r²SCAN+rVV10 gives Cl/Si(111), coverage 3.9 Cl nm⁻², adsorbed on the clean 2×2 adatom/rest-atom reconstruction (periodic surface cell, 1.53 nm² in area) (remark: from a provisional projection) a mean ICOHP of the intact back bonds to Si before the modification (surface Si bonded to 1 Cl of the added atoms) of -4.62 eV and a mean ICOHP of the intact back bonds to Si after the modification (surface Si bonded to 1 Cl of the added atoms) of -4.48 eV.
r²SCAN+rVV10 gives I-covered 4H-SiC(11-20) (bare starting surface, 3.7 I nm⁻²) (periodic surface cell, 1.07 nm² in area) (remark: from a provisional projection) a mean ICOHP of the intact back bonds to Si before the modification (surface C bonded to 1 I of the added atoms) of -8.53 eV and a mean ICOHP of the intact back bonds to Si after the modification (surface C bonded to 1 I of the added atoms) of -7.06 eV.
r²SCAN+rVV10 gives C54-TiSi2(001), restructured from the clean surface, after adsorbing 11.5 Br per nm² (periodic surface cell, 1.57 nm² in area) (remark: a rebuilt layer, which a real surface needn't reach; from a provisional projection) a mean ICOHP of the intact back bonds to Si before the modification (surface Ti bonded to 1 Br of the added atoms) of -1.76 eV and a mean ICOHP of the intact back bonds to Si after the modification (surface Ti bonded to 1 Br of the added atoms) of -1.63 eV.